Simulation summary

Q: What does r²SCAN give for the (111) surface of MgCu2 (Fd-3m) (ending in half a plane of Mg over Cu and, on the other side, ending in half a plane of Mg over 3 Cu)?
A: The mean surface energy is 1.43 J/m² and the mean tensile surface stress averaged over directions is 0.8 N/m.

Q: What does r²SCAN give for the (20-1) surface of monoclinic GaAlO3 (C2/m) (ending in Ga over O, from the bulk band edges)?
A: The ionization energy is 8.17 eV.

Task: estimate the r2SCAN+U result for the (110) surface plane of orthorhombic manganese metasilicate (MnSiO3) (No. 60) (outermost layer O, subsurface Mn).
Answer: outer atoms move out from slab middle (O) -0.01 Å

Q: What does r2SCAN with HSE06 band edges give for Ti on Al's site in wurtzite AlAs (P63mc)?
A: The zero phonon line (electron capture at charge +1) is 1.49 eV, the relaxation energy (electron capture at charge +1) is 0.14 eV, the mean phonon energy (electron capture at charge +1) is 38 meV, the lower bound on the Huang Rhys factor (electron capture at charge +1) is 3.7, the classical barrier to nonradiative capture (electron capture at charge +1) is 3.19 eV and the emission peak if radiative (electron capture at charge +1) is 1.35 eV.